r2SCAN predicts that Al5P3BiSb (R3m) has an energy of formation of -0.40 eV/atom.
LDA gives Cd3Zn2S3Se2 (R3m) an energy of formation of -0.68 eV/atom.
AM05 predicts that V6AlGa (Pm-3) (remark: doubtful: it includes the strain energy of another functional's geometry) has an energy of formation of -0.17 eV/atom.
PBEsol gives SrCdSi (P63/mmc) an energy of formation of -0.39 eV/atom.
r2SCAN predicts that Mg3CaO4 (Cmmm) has an energy of formation of -2.94 eV/atom.
LDA predicts that Al3Au4Zn (P4/mmm) (remark: doubtful: it includes the strain energy of another functional's geometry) has an energy of formation of -0.31 eV/atom.
HSE06 predicts that Zr2Co2Au (Immm) (remark: doubtful: it relaxed to a cell whose proportions differ from the given one's by over 8%) has an energy of formation of -0.30 eV/atom.
SCAN+rVV10 predicts that GaAl3As4 (P2/m) has an energy of formation of -0.20 eV/atom.
MACE-MPA-0 (machine-learned potential) gives Fe4Ni5 (I4/mmm) an energy of formation of -0.04 eV/atom.
r2SCAN+D3(BJ) predicts that Ca2Mg2Si3Ge3 (Pm) has an energy of formation of -0.22 eV/atom.
r2SCAN gives Ba2AuP (Fm-3m) an energy of formation of -1.06 eV/atom.
rev-vdW-DF2 gives Ti2Pd3Ag (P4mm) (remark: doubtful: it includes the strain energy of another functional's geometry) an energy of formation of -0.52 eV/atom.
PET-OMat-S (machine-learned potential) predicts that Sc3Pt2Sn3 (P-62m) has an energy of formation of -0.91 eV/atom.
HSE06 predicts that trisilver phosphide (Pmmn) has an energy of formation of 0.17 eV/atom.
Experiment gives AlAsO4 (P3121) a formation enthalpy of -1431.1 kJ/mol, or -2.4721 eV/atom (298.15 K). SCAN gives aluminium arsenate (F-43m) an energy of formation of -2.17 eV/atom.
r2SCAN gives Al3As2Bi (P3m1) an energy of formation of -0.35 eV/atom.